formula & system & theory & remark & Bader charge of the reacting W atom at the transition state [e] & Bader charge of the reacting C atom at the transition state [e] & Bader charge of the reacting H atom at the transition state [e] \\
\hline
O-precovered W(110) (θ = 0.5 ML, threefold hollows, 2×1 structure) & reaction Hf(NEtMe)4 → C12H31HfN4* + H* (by C-H scission, on the surface's metal atoms; Hf(NEtMe)4 = tetrakis(ethylmethylamido)hafnium), in-plane cell area 1.13 nm² & r²SCAN+rVV10 & crowded by its periodic images & 0.43 & 0.53 & -0.24 \\